ordered Hg0.25Cd0.75O (space group No. 221) was studied in r2SCAN, where its magnetization M equals 0.00 μB/atom.
CuBe15S16 (space group No. 121) was studied in r2SCAN (remark: the magnetic order is undecided), where its magnetization M equals 0.03 μB/atom.
Sc2NiP (space group No. 38) was studied in r2SCAN, where its magnetization M equals 0.00 μB/atom.
TlSbTe2 (thallium antimony telluride) (space group No. 166) was studied in r2SCAN, where its magnetization M equals 0.00 μB/atom.
Zn4MnTe4Se (space group I-4) was studied in r²SCAN+rVV10, where its magnetization M equals 0.00 μB/atom.
Within HSE06, jacobsite (manganese ferrite) is found to have a magnetization M of 0.71 μB/atom. As measured, it has a saturation moment per atom of 0.714 μB (spinel).
BaAgTe2 (space group No. 129) was studied in r2SCAN, where its magnetization M equals 0.00 μB/atom.
Within r²SCANh, ordered CdTe0.8Se0.2 (space group No. 156) is found to have a magnetization M of 0.00 μB/atom.
Within PBE0, Mg8MnSc15O32 (space group No. 12) (remark: the magnetic order is undecided) is found to have a magnetization M of 0.07 μB/atom.
Ti3NbIn2N2 (space group No. 156) was studied in LDA, where its magnetization M equals 0.00 μB/atom.
Within r2SCAN, SrCdAl3 (space group No. 119) is found to have a magnetization M of 0.00 μB/atom.
Within r²SCAN+rVV10, Hg8Cd3RuTe12 (space group No. 1) is found to have a magnetization M of 0.00 μB/atom.
Mg15OsSi16O48 (space group No. 8) was studied in r2SCAN, where its magnetization M equals 0.00 μB/atom.
jagüéite (Cu2Pd3Se4) was studied in PBEsol, where its magnetization M equals 0.00 μB/atom.
Within r2SCAN, Cd4Ta2O9 (space group No. 165) is found to have a magnetization M of 0.00 μB/atom.
Mg4NiCu (space group No. 180) was studied in r2SCAN, where its magnetization M equals 0.00 μB/atom.